Simulation summary

At the r²SCAN+rVV10 level, the ligand transfer F* + SiCl4 → Cl* + SiFCl3, which hands Cl to a top In atom (originally bonded to 6 F; already with 2 Cl in place of as many F) on InF3(01-12) (1.17 nm² cell) (remark: not checked against measurements; other bonds change too) shows a ΔE_rxn (separated reactants → separated products) of -0.16 eV, a reaction energy from the separated reactants to the adsorbed products, before desorption of -0.95 eV and a product desorption energy of 0.79 eV. According to rev-vdW-DF2, the reaction NH2* → NH* + H* on Al/Ru-terminated RuAl(110) (remark: not checked against measurements) has an energy of reaction with all species adsorbed separately of -0.58 eV.